Simulation summary

We ran LAK on r2SCAN geometries on a Zn atom (neighbours O at 1.87, 1.94, 1.95 and 2.41 Å; nearest metal Zn at 2.58 Å; 2.34 Å from the defect) at an O vacancy (charge +2; the missing O was bonded to 1 In and 3 Zn; nearest metals Zn at 2.2 Å, In at 2.3 Å, Zn at 2.3 Å, Zn at 2.5 Å and Zn at 3.3 Å) in amorphous In-Zn mixed oxide with a molar In-to-Zn ratio of 1:5 (remark: such values missed their lab check; a learned potential made the glass) and found that its ⁶⁷Zn quadrupole coupling constant (C_Q) is 42.8 MHz and its quadrupolar asymmetry parameter η_Q is 0.65.
We ran r2SCAN+rVV10//rev-vdW-DF2 on the reaction TaH2Cp2* → TaH2(Cp)* + (Cp)* on N-terminated ε-TaN(10-11) (remark: the same calculation in rev-vdW-DF2 missed its lab check; an adsorbate's ring lies on the surface, and has nearly left its metal) and found that its barrier height from the adsorbed reactant to the transition state is 0.57 eV.
When a C atom (in C2H3O2; bonded to 2 O and C) of reacted acetic acid (split into C2H3O2 (on Sn) and H (on O)) on SnO2(110) (rutile, clean surface) (coverage 0.78 per nm²) is calculated with r2SCAN ΔSCF on r2SCAN+rVV10 geometries (remark: its lab check passed, but had no case like this; other products may be lower; less sure, as electrons probably drifted into a level that the hole pulls down), the binding energy E_b of the carbon 1s level with respect to the vacuum level of the surface without adsorbates (calibrated to one measured line) is 295.28 eV.
When the added Ni atom (originally bonded to 3 Ni) carrying 2 CO on Ni(111) with an adatom (1.30 nm² cell) is calculated with r2SCAN+rVV10, the Bader charge of the Ni atom is 0.58 e, the total ligand charge from Bader analysis is -1.29 e, the outward movement of the Ni atom is 0.07 angstrom, the d_min(Ni–surface) is 2.29 angstrom and the number of bonds still linking the Ni atom to the surface is 3.